Computed values

## the reaction WOF4* → WOF3* + F* on Si-terminated tetragonal WSi2(112) precovered with 4.8 CH3 per nm², 1.24 nm² cell
rev-vdW-DF2 results
remark: this method missed its lab check on clean surfaces' barriers; the layer rearranges into a higher form than its reference, and a lower one may exist; it binds differently on the clean surface; the clean surface's value is doubtful
change in transition-state energy from the clean surface, with both energies relative to the gas: 1.43 eV

## reaction intermediate for the protolytic cleavage IrF₅I + HI → IrF₄I₂ + HF (gas phase), quartet state, no reacting bonds besides the old Ir-F and the new H-F
ωB97X-D3(BJ) results
S_rel (298 K, 1 bar, separated reactants as zero): -121.0 J/(mol K)
Hirshfeld group charge Q of the atoms originating from the first reactant: -0.24 e
net spin population on the first reactant fragment: 2.07

## tantalum nitride (Fm3̄m), freestanding 3.08 nm thick membrane with (100) surface orientation, made, 14-layer slab
DFT-r2SCAN results
remark: this method missed its lab check on elements' work functions; partly reconstructed from the ideal cut
work function: 3.03 eV

## atomic H adsorbed on Ru/Si-terminated CsCl-type RuSi(110) precovered with 16.5 Ru per nm², supercell area of 0.97 nm²
rev-vdW-DF2 results
remark: the program warned about an electronic state
net Bader charge of the adsorbate: -0.23 e
ΔΦ (after minus before adsorption): -0.02 eV
highest harmonic vibrational frequency of the adsorbate: 1308 1/cm

## theta-Al2O3 (C2/m), Mg on Al's site, charge +1, spin 1, on the Al site with 6 O at a mean 1.93 Å, about Cs symmetry, nucleus: Mg with 6 O at 1.94 to 2.12 Å, part of the defect, 2.11 Å from the atom with the most spin
DFT-HSE06 results
remark: the isotropic part lacks core polarization
²⁵Mg HFC principal component Aii (smallest in magnitude): 1.66 MHz
principal value of A(²⁵Mg) with the second-largest magnitude: 1.84 MHz
²⁵Mg principal hyperfine coupling constant of largest magnitude: 2.12 MHz

## zincblende boron arsenide, (Hᵢ + Si_B) complex, charge 0, atom: Si with 1 H at 1.52 Å and 4 As at 2.27 to 2.43 Å, part of the defect
HSE06 ΔSCF on r2SCAN geometries results
remark: such values missed their lab check; one k-point can split like atoms by about 0.3 eV; the frozen core may make Si's shifts 10 to 20% too large
ΔEB(Si 2p) relative to Si_B (q = +1): -1.04 eV

## rocksalt lead selenide (Fm3̄m), Sb_Pb center, chemical potentials referenced to the elemental phases
r2SCAN+rVV10 with HSE06 band edges results
remark: not checked against measurements
formation energy ΔEf with the Fermi level at the center of the bandgap: 1.12 eV
defect charge state q (EF at midgap): 1 e

## extra W atom in organosilicate glass (SiCOH) with one methyl group to three Si, net charge +1, mean of the cells
DFT-r2SCAN results
remark: the glass is a bond-switching model
Bader charge of W at the start of migration: 1.61 e
M_tot (initial state of migration): 2.3 Bohr magnetons
first-neighbor distance of W at the starting point of the migration path: 1.68 Å
strain energy of the amorphous host at the initial state of the hop: 7.29 eV

## initially unpassivated TiN(100) with sulfur adsorbed to an areal density of 11.2 atoms/nm², reaction H2S(g) → S(surface) + H2(g), 0.71 nm² supercell
r2SCAN+rVV10 results
remark: not checked against measurements; a rebuilt layer, which a real surface needn't reach
average reaction energy from zero to this coverage: -0.43 eV

## (101) surface of α-cristobalite SiO₂ with a single-silanol density of 4.9 nm⁻², Fe atom (in C4FeO4; bonded to 4 C, and to O of the surface) of the adsorbed product of the step Fe(CO)5 → Fe(CO)4* + CO, adsorbed at an areal density of 0.61/nm²
r2SCAN on r2SCAN+rVV10 geometries results
remark: the product may have lower forms; less sure, as electrons probably drifted into a level that the hole pulls down
Bader charge on core-ionised Fe, counting the hole's positive charge: 0.77 e
Bader electrons gained by the adsorbate upon core-hole creation (overestimates the charge transfer): 0.10

## carbon (Fd3̄m), (Sn_C + Mg_C) complex, charge -1, spin 1/2, about C1 symmetry, nucleus: Sn with 6 C at 1.99 to 2.31 Å and 1 Mg at 2.30 Å, part of the defect, 3.47 Å from the atom with the most spin
DFT-HSE06 results
remark: the isotropic part lacks core polarization
tin-119 hyperfine tensor eigenvalue with the smallest absolute value: -60.6 MHz
¹¹⁹Sn hyperfine A-tensor eigenvalue with the second-largest absolute value: -61.2 MHz
largest-magnitude principal value of the ¹¹⁹Sn hyperfine tensor: -83.6 MHz

## the reaction cyclo[C(CHC)CCHCHCH]* → cyclo[CCCHCHCH]* + CHC* on Al-terminated Ni2Al3(10-11)
optB88-vdW//rev-vdW-DF2 results
remark: the same calculation in rev-vdW-DF2 missed its lab check
energy barrier for the surface reaction from the adsorbed initial state: 1.65 eV

## amorphous In-Zn mixed oxide with a molar In-to-Zn ratio of 1:5, Zn atom (bonded to 4 O at 1.96 to 2.04 Å) (the lower in coupling of 2 such), pristine structure from quench run 3
DFT-r2SCAN results
remark: such values missed their lab check; a learned potential made the glass
⁶⁷Zn quadrupolar coupling constant C_Q: -17.2 MHz
quadrupolar asymmetry parameter ηQ: 0.59

## ZrO₂ (polar orthorhombic Pca2₁) doped with Nd on 6.25% of the cation sublattice and charge-balanced by vacancies on 1.56% of O sites, (001) layer under equibiaxial strain of -2%, one Zr₃₀Nd₂O₆₃ special quasi-random cell, domain-wall-free switching through Pbcm with oxygen displaced across the cation layers
r2SCAN+rVV10 results
remark: this method missed its lab check; real films switch at far lower fields
Ec,int from the path's maximum slope, forward direction: 15.1 MV/cm
intrinsic coercive field from the maximum slope of the switching path, backward: 13.3 MV/cm

## amorphous In-Zn mixed oxide with a molar In-to-Zn ratio of 5:1, O atom (bonded to 3 In and 1 Zn; 3.66 Å from the defect) at interstitial H (charge +1; as a hydroxyl; nearest metals In at 2.6 Å, In at 2.6 Å, In at 2.6 Å, In at 2.8 Å and In at 3.4 Å)
HSE06 on r2SCAN geometries results
remark: such values missed their lab check; a learned potential made the glass
nuclear quadrupole coupling constant C_Q of ¹⁷O: 2.80 MHz

## silicon carbide (P6₃mc), cleavage fracture on (0001) planes, w-structure, fracture between planes separated by 1.90 Å, exposing Si on one side and C on the opposite side
r2SCAN+rVV10 on r2SCAN geometries results
remark: not checked against measurements
critical stress σc for rigid cleavage, estimated at the r²SCAN peak-stress opening: 58.4 GPa